zinc-blende GeSi [F4̄3m], niobium dopant on a silicon site / r2SCAN with HSE06 band edges (remark: unreliable, as a larger cell changes the relaxation energy greatly) / mean phonon energy (electron capture at charge 0) 15 meV